Rb3MnH5 in I4/mcm; PBEsol+DMFT (remark: not the ground state); largest lasting moment of a d shell in the paramagnet 4.699 μB; largest instantaneous moment of a d shell 4.733 μB
CoPTe(100) surface in Pmn21, 5.4 Å thick film; PBEsol+DMFT; largest lasting moment of a d shell in the paramagnet 0.235 μB; largest instantaneous moment of a d shell 1.383 μB; mass enhancement of the quasiparticles 1.308
Fe3Co4Al in P4/mmm, Ga(Al), 1/4 substitution; PBEsol+DMFT; largest lasting moment of a d shell in the paramagnet 2.529 μB; largest instantaneous moment of a d shell 2.756 μB
InMnGaF6 in P312; PBEsol+DMFT; largest lasting moment of a d shell in the paramagnet 4.919 μB; largest instantaneous moment of a d shell 4.927 μB
Co3Ga2Al2 in R-3m; PBEsol+DMFT; largest lasting moment of a d shell in the paramagnet 0.207 μB; largest instantaneous moment of a d shell 1.340 μB; mass enhancement of the quasiparticles 1.390
rock-salt CrN in Fm-3m, Sc substituting for Cr, 1 in 16; PBEsol+DMFT (remark: not the ground state); largest lasting moment of a d shell in the paramagnet 2.791 μB; largest instantaneous moment of a d shell 3.011 μB
Ta2Co3Al3 in P-4m2, Fe(Co) (next to 6 Al, 2 Co and 4 Ta), 1/12 substitution; PBEsol+DMFT; largest lasting moment of a d shell in the paramagnet 1.475 μB; largest instantaneous moment of a d shell 2.181 μB
chalcopyrite CuGaSe2 in I-42d, Ti(Cu), 1/8 substitution; PBEsol+DMFT; largest lasting moment of a d shell in the paramagnet 1.888 μB; largest instantaneous moment of a d shell 2.135 μB
beta-Cr2N; PBEsol+DMFT; largest lasting moment of a d shell in the paramagnet 0.482 μB; largest instantaneous moment of a d shell 2.064 μB
Mg2FeCo3 in R-3m, Co(Fe)^{×}, 24-atom supercell; PBEsol+DMFT; largest lasting moment of a d shell in the paramagnet 2.053 μB; largest instantaneous moment of a d shell 2.436 μB
ScRhAu2 in I4/mmm; PBEsol+DMFT; largest lasting moment of a d shell in the paramagnet 0.052 μB; largest instantaneous moment of a d shell 1.133 μB; mass enhancement of the quasiparticles 1.065
MgVGe in P4/nmm, (100) surface, 3.8 Å film; PBEsol+DMFT; largest lasting moment of a d shell in the paramagnet 1.073 μB; largest instantaneous moment of a d shell 2.186 μB; mass enhancement of the quasiparticles 1.863
WCrO4 in Cmmm, (010) surface, 6.7 Å film; PBEsol+DMFT (remark: not the ground state); largest lasting moment of a d shell in the paramagnet 3.736 μB; largest instantaneous moment of a d shell 3.827 μB
CoPtNi2Al4 in I4/mmm; PBEsol+DMFT; largest lasting moment of a d shell in the paramagnet 0.443 μB; largest instantaneous moment of a d shell 1.375 μB
MnPtPd2 in P4/mmm; PBEsol+DMFT; largest lasting moment of a d shell in the paramagnet 4.034 μB; largest instantaneous moment of a d shell 4.125 μB
W2Mo4C5Si in P3m1, vanadium on the tungsten site (6-fold site), 16.7% V-doped; PBEsol+DMFT; largest lasting moment of a d shell in the paramagnet 0.087 μB; largest instantaneous moment of a d shell 1.744 μB
TiIr2 in Cmmm; PBEsol+DMFT; largest lasting moment of a d shell in the paramagnet 0.055 μB; largest instantaneous moment of a d shell 1.564 μB; mass enhancement of the quasiparticles 1.033
Ba2SrRuO6 in R-3; PBEsol+DMFT (remark: not the ground state); largest lasting moment of a d shell in the paramagnet 1.500 μB; largest instantaneous moment of a d shell 2.132 μB
TaNiP in Pnma; PBEsol+DMFT; largest lasting moment of a d shell in the paramagnet 0.022 μB; largest instantaneous moment of a d shell 0.983 μB
MnPd5Bi in P4/mmm; PBEsol+DMFT; largest lasting moment of a d shell in the paramagnet 4.133 μB; largest instantaneous moment of a d shell 4.207 μB
ScNi7 in P-6m2, Zn substituting for Ni (site 3 of 3), 1 in 21; PBEsol+DMFT; largest lasting moment of a d shell in the paramagnet 0.238 μB; largest instantaneous moment of a d shell 1.048 μB
Ag3NO3Se in R3c, Mn(Ag), 1/12 substitution; PBEsol+DMFT; largest lasting moment of a d shell in the paramagnet 4.805 μB; largest instantaneous moment of a d shell 4.825 μB
B2 CoAl in Pm-3m; PBEsol+DMFT; largest lasting moment of a d shell in the paramagnet 0.143 μB; largest instantaneous moment of a d shell 1.313 μB
MgTa3Fe8 in P3m1; PBEsol+DMFT; largest lasting moment of a d shell in the paramagnet 0.894 μB; largest instantaneous moment of a d shell 1.995 μB
Co2NiAl in I-4m2; PBEsol+DMFT; largest lasting moment of a d shell in the paramagnet 0.869 μB; largest instantaneous moment of a d shell 1.589 μB; mass enhancement of the quasiparticles 2.185
Ti3Fe2Al in P4/mmm; PBEsol+DMFT; largest lasting moment of a d shell in the paramagnet 0.272 μB; largest instantaneous moment of a d shell 1.697 μB; mass enhancement of the quasiparticles 1.343
Co3NiCu4 in P3m1; PBEsol+DMFT; largest lasting moment of a d shell in the paramagnet 1.057 μB; largest instantaneous moment of a d shell 1.692 μB
VAlO3(100) surface in P21/m, 14.7 Å thick film; PBEsol+DMFT (remark: not the ground state); largest lasting moment of a d shell in the paramagnet 1.965 μB; largest instantaneous moment of a d shell 2.197 μB
Y3RhGa3Si2 in P-62m; PBEsol+DMFT; largest lasting moment of a d shell in the paramagnet 0.028 μB; largest instantaneous moment of a d shell 1.194 μB; mass enhancement of the quasiparticles 1.012
HfTi6Sn4 in R-3m; PBEsol+DMFT; largest lasting moment of a d shell in the paramagnet 0.333 μB; largest instantaneous moment of a d shell 1.685 μB; mass enhancement of the quasiparticles 1.331
BaCoGa4 in Pmma; PBEsol+DMFT; largest lasting moment of a d shell in the paramagnet 0.136 μB; largest instantaneous moment of a d shell 1.373 μB
beta-B3Si, vanadium on the silicon site (site 1 of 2), 1/8 substitution; PBEsol+DMFT; largest lasting moment of a d shell in the paramagnet 1.186 μB; largest instantaneous moment of a d shell 1.934 μB